First-principles data

Task: estimate the LAK result for oxammite (C2H10N2O5) (remark: doubtful).
Answer: hole effective mass m_h* harmonically averaged over directions 4.427 m0

Q: What does PBEsol give for Li2ZnGeS4 [Pmn21, orthorhombic]?
A: The hole effective mass m_h* harmonically averaged over directions is 0.774 m0.

Q: What does r2SCAN+D3(BJ) give for C6H6N4O2 [P-1, triclinic] (biaxial ε_∥ = +2%, (100) plane) (remark: doubtful)?
A: The hole effective mass m_h* harmonically averaged over directions is 5.142 m0.

Q: What does PBEsol give for Ba2GeSe4 [P21/m, monoclinic]?
A: The hole effective mass m_h* harmonically averaged over directions is 0.355 m0.

Task: estimate the HSEsol result for SbTlF6 [R-3, rhombohedral] (remark: doubtful).
Answer: hole effective mass m_h* harmonically averaged over directions 6.929 m0

Q: What does rVV10 give for C5H6N2O5 [P-1, triclinic] (2 GPa)?
A: The hole effective mass m_h* harmonically averaged over directions is 2.002 m0.

Task: estimate the r2SCAN+D3(BJ) result for HfZr2PtS8 [P2/m, monoclinic].
Answer: hole effective mass m_h* harmonically averaged over directions 0.865 m0

Task: estimate the OFR2 result for spinel cadmium aluminate [Fd-3m, cubic] (4 GPa) (remark: doubtful).
Answer: hole effective mass m_h* harmonically averaged over directions 0.740 m0

Task: estimate the TASK result for indium monosulfide (InS) [Pnnm, orthorhombic] (under uniaxial strain of +1.5% in the [001] direction, other dimensions fixed) (remark: doubtful: a control may not isolate what it is meant to, or may not be quite as described).
Answer: hole effective mass m_h* harmonically averaged over directions 0.721 m0

Q: What does r2SCAN give for MnZnF4 [C2/c, monoclinic] (remark: doubtful)?
A: The hole effective mass m_h* harmonically averaged over directions is 4.063 m0.

Q: What does r2SCAN give for In2AlPAs2 [Pm, monoclinic]?
A: The hole effective mass m_h* harmonically averaged over directions is 0.159 m0.

Q: What does PBEsol give for CsZnP [P-6m2] (-2.4% uniaxial strain along [1-100])?
A: The hole effective mass m_h* harmonically averaged over directions is 0.257 m0, the ΔE vs. the undeformed cell is 4.645 meV per atom and the longitudinal stress in uniaxial tension (+) or compression (−) is -2.213 GPa.

Task: estimate the r2SCAN+D3(BJ) result for C6H2Br2N2O [P212121, orthorhombic] (4 GPa) (remark: doubtful).
Answer: hole effective mass m_h* harmonically averaged over directions 4.709 m0

Task: estimate the WC result for KTaO3 [Pm-3m] (remark: doubtful).
Answer: hole effective mass m_h* harmonically averaged over directions 1.457 m0

Q: What does r2SCAN give for Mg2TaN3 [C2/c, monoclinic] (+0.75% axial strain in the [010] direction)?
A: The hole effective mass m_h* harmonically averaged over directions is 0.608 m0, the ΔE vs. the undeformed cell is 0.226 meV per atom and the longitudinal stress in uniaxial tension (+) or compression (−) is 0.898 GPa.

Q: What does PBEsol give for Cd2Zn2Se3Te [C2, monoclinic] (biaxial ε_∥ = -1%, (001) plane)?
A: The hole effective mass m_h* harmonically averaged over directions is 0.184 m0, the ΔE vs. the undeformed cell is 1.399 meV per atom and the mean in-plane stress (negative in compression) is -0.744 GPa.

Task: estimate the PBEsol result for CdSbTe2Cl [C2/m, monoclinic].
Answer: hole effective mass m_h* harmonically averaged over directions 0.558 m0, modulus of rigidity (Hill average) 12.68 GPa, isotropic Young's modulus in the Voigt–Reuss–Hill (VRH) scheme 33.05 GPa, Voigt-Reuss-Hill Poisson ratio ν_VRH 0.303 and longitudinal wave velocity of the polycrystalline aggregate 2.791 km/s

Task: estimate the PBEsol result for wolframite-type gallium tantalate (remark: doubtful).
Answer: hole effective mass m_h* harmonically averaged over directions 2.073 m0

Task: estimate the PBEsol result for ScGe3O6H3 [R3m, rhombohedral].
Answer: hole effective mass m_h* harmonically averaged over directions 3.561 m0

Q: What does r2SCAN give for GeSiO4 [C2, monoclinic] (remark: doubtful)?
A: The hole effective mass m_h* harmonically averaged over directions is 3.695 m0.

Task: estimate the r2SCAN result for KPH [P1, triclinic] (-1.5% axial strain in the [100] direction) (remark: doubtful: this method may have relaxed the cell to another structure than the given one).
Answer: hole effective mass m_h* harmonically averaged over directions 2.009 m0, ΔE vs. the undeformed cell 0.374 meV per atom and longitudinal stress in uniaxial tension (+) or compression (−) -0.271 GPa

Task: estimate the r2SCAN+D3(BJ) result for phosphorus trifluoride (PF3) [P63, hexagonal] (3 GPa) (remark: doubtful).
Answer: hole effective mass m_h* harmonically averaged over directions 7.170 m0

Q: What does SCAN give for CdMgO2 [I-42d, tetragonal]?
A: The hole effective mass m_h* harmonically averaged over directions is 0.993 m0.

Task: estimate the LDA result for C5H3IN2O2 [P1, triclinic] (4 GPa) (remark: doubtful).
Answer: hole effective mass m_h* harmonically averaged over directions 0.945 m0